[WC] SbGa3N2P2 in No. 156, keeping the SbAl3N2P2 lattice: DOS near EF (about ±0.2 eV) = 0.187 states/eV per atom
[MVS] MoVBr6 in No. 148: DOS near EF (about ±0.2 eV) = 0.451 states/eV per atom, spin polarization near EF = 100 %, maximum local spin moment = 2.488 μB